Compound, System, Functional, Remark, Result
clean Si(001)-2×1, "reaction Ga(C2H5)3(g) → Ga(C2H5)2* + C2H5* (dissociative adsorption; the two halves go to facing atoms of two dimer rows) at whichever two nearby dimer atoms give the lowest path (bare Si and bare Si), 2.36 nm² cell", r2SCAN+rVV10, "this method missed its lab check on barriers; a state with two lone dangling bonds may have a lower, spin-polarized form; no saddle was found; the barrier from the intact adsorbed state is unknown", activation energy from the start of the reaction path 0.00 eV
α-cristobalite SiO₂(101) terminated by 4.9 non-geminal single silanol groups per nm², "reaction O-H* + SiCl4 → O-SiCl3* + HCl (first ligand exchange), surface cell area 1.63 nm²", RPBE//r2SCAN+rVV10, r2SCAN+rVV10 missed its lab check on barriers, "activation barrier from the adsorbed state 1.13 eV; ΔE‡ measured from the infinitely separated reactants 1.38 eV; barrier for the back reaction of the adsorbed products 1.54 eV; energetic span of the reaction path, desorption included (largest rise from any state to a later one) 1.38 eV"